Formula  Symmetry  System  Theory  Angle of the motion from a ⟨100⟩ direction (for the defect's Mg) [degrees]
zinc blende gallium arsenide  F-43m  Li–Mg defect pair (Li_i–Mg_Ga), charge 0, C2v symmetry, local vibrational mode: the 5th highest of 6, shared by the defect's Mg and Li  r²SCAN  1